Simulation summary

Compound  Space group  System  Method  Remark  Result
ordered Hf$_{0.5}$Zr$_{0.5}$O$_{2}$  Pc  point defect V$_\text{O}$, spin-1/2 center of approximate C1 symmetry in the -1 charge state, on the O site bonded to 2 Hf and 2 Zr (mean bond length 2.19 Å), polar o-phase, Hf and Zr ordered on alternate (001) planes  DFT-HSE06  -  summed spin population Σρ(Hf) 0.21 electrons; summed spin population Σρ(O) 0.28 electrons; summed spin population Σρ(Zr) 0.51 electrons
Si(100)-(2×1), with one NH2 and one H on each dimer, and every NH2 on the same side of the row  -  recoil ejection of Si(NH2) from the surface, kick along the outward normal to the group Si(NH2) as a whole, which has 3 Si-Si bonds to the surface and whose Si lies 2.25 Å below the highest atom, 1.18 nm² cell at 0 K  PBEsol on r2SCAN geometries  the same calculation in r2SCAN missed its lab check on differences between elements' cohesive energies  frozen-geometry removal energy E$_{rem}$ of neutral Si(NH$_{2}$) 6.18 eV